underdense amorphous InGaZnO4 of density 5.53 g/cm³, In atom (bonded to 5 O; 3.85 Å from the defect) at an O vacancy holding one H (charge +1; as H on metal; the missing O was bonded to 1 In and 2 Zn; nearest metals Zn at 1.5 Å, Zn at 1.6 Å, In at 2.5 Å, Ga at 2.9 Å and Zn at 3.4 Å); LAK on r²SCAN geometries (remark: such values missed their lab check, which had only other elements; a learned potential made the glass); ¹¹⁵In C_Q -196 MHz